formula, space group, method, result
NiRuRhPt, I4̄m2, r²SCAN, total magnetic moment per atom 0.00 μB/atom
Cs₃AuSi₄, Pmmn, r²SCAN, convex hull distance ΔE_hull 0.0 meV/atom; atomization energy per atom 3.25 eV per atom; density 4.14 g cm⁻³; ΔHf (incl. SOC) -0.240 eV per atom
Al₂S₃ (aluminum sulfide), C2/m, r²SCAN, "number of electrons in occupied 3p states per Al atom 1.7; number of electrons in occupied 3p states per S atom 4.7; sulfur 3p band centre (filled states only, valence band top at zero) -2.51 eV"
LaIn2AlS6, C2/c, r2SCAN+rVV10, mean net atomic charge of La from Bader analysis 1.99 e; mean net atomic charge of In from Bader analysis 1.39 e; mean net atomic charge of Al from Bader analysis 2.35 e; mean net atomic charge of S from Bader analysis -1.18 e